Calculated properties

Q: What does BEEF-vdW give for the (110) surface of Ga2SiS (I-42d) (5.9 Å film)?
A: The IP is 5.3 eV.

Task: estimate the r²SCAN+D3(BJ) result for V$_{\mathrm{F}}^{×}$ (site 1 of 2) in AgCu$_{2}$BiF$_{8}$ (I-4, no. 82) (24-atom supercell).
Answer: net spin magnetization integrated over the cell 3 μB and highest spin moment of any atom 0.686 μB